First-principles data

Within r2SCAN meta-GGA, aluminum tantalate (AlTaO<sub>4</sub>) (space group P-1) (P-1 order with 53% unlike pairs) (remark: doubtful: it includes the strain energy of another functional's geometry) is found to have an energy relative to the C2/m order of 52.09 meV/atom.
SnGeTe<sub>2</sub> (space group C2/m) (R-3m order) was studied in DFT (PBE), where its energy relative to the C2/m order equals -10.64 meV/atom.
Within r2SCAN meta-GGA, SnIn (space group P4/mmm) (remark: doubtful: it includes the strain energy of another functional's geometry) is found to have an energy relative to the C2/m order of 5.442 meV/atom.
Within DFT (PBEsol), Pb<sub>2</sub>SSe (space group C2/m) (remark: doubtful: it includes the strain energy of another functional's geometry) is found to have an energy relative to the C2/m order of -2.083 meV/atom.
SnGeSe<sub>4</sub> (space group C2) was studied in r2SCAN meta-GGA (remark: doubtful: it includes the strain energy of another functional's geometry), where its energy relative to the C2/m order equals 2.937 meV/atom.
Within DFT (PBEsol), FePb<sub>2</sub>TaO<sub>6</sub> (space group Pmna) (remark: not the ground state; doubtful) is found to have an energy relative to the C2/m order of -14.13 meV/atom.
Within DFT (PBE), YSc2In2N5 (space group P-1) (remark: doubtful: it includes the strain energy of another functional's geometry) is found to have an energy relative to the C2/m order of 7.601 meV/atom.
Y<sub>2</sub>Sc<sub>2</sub>InN<sub>5</sub> (space group Cm) was studied in MACE-MPA-0 (machine-learned potential), where its energy relative to the C2/m order equals -6.988 meV/atom.
MgZnO<sub>2</sub> (space group P4/mmm) was studied in r²SCANh (remark: doubtful: it includes the strain energy of another functional's geometry), where its energy relative to the C2/m order equals -0.174 meV/atom.
Hf<sub>3</sub>ZrSe<sub>8</sub> (space group P-1) was studied in PBE+D3(BJ), where its energy relative to the C2/m order equals -0.071 meV/atom.
HfWN2 (space group P-3m1) was studied in PET-OMAD-S (machine-learned potential), where its energy relative to the C2/m order equals 54.82 meV/atom.
Pb<sub>3</sub>Se<sub>2</sub>Te (space group C2/m) (Immm order) was studied in MACE-MPA-0 (machine-learned potential), where its energy relative to the C2/m order equals 4.041 meV/atom.
Within DFT (PBE), LaYN<sub>2</sub> (space group P-1) is found to have an energy relative to the C2/m order of 6.004 meV/atom.
MoSeTe (space group Imm2) (Imm2 order with 65% unlike pairs) was studied in DFT-LDA (remark: doubtful: it includes the strain energy of another functional's geometry), where its energy relative to the C2/m order equals -0.997 meV/atom.
Within DFT (PBE), YScN<sub>2</sub> (space group P-1) is found to have an energy relative to the C2/m order of 3.930 meV/atom.
Ag<sub>2</sub>InAlO<sub>4</sub> (space group P1) was studied in DFT-LDA, where its energy relative to the C2/m order equals -7.135 meV/atom.
Na2ZnSnO4 (space group P-1) was studied in DFT-LDA, where its energy relative to the C2/m order equals -2.825 meV/atom.
Ti<sub>2</sub>CrN<sub>3</sub> (space group C2/c) was studied in DFT (PBE) (remark: doubtful: it includes the strain energy of another functional's geometry), where its energy relative to the C2/m order equals -6.369 meV/atom.
Within SevenNet-l3i5 (machine-learned potential), HfZrN2 (space group P2/m) is found to have an energy relative to the C2/m order of 9.377 meV/atom.
Within DFT (PBE), Pb<sub>4</sub>S<sub>3</sub>Te (space group Cc) (P1 order with 42% unlike pairs) is found to have an energy relative to the C2/m order of -0.288 meV/atom.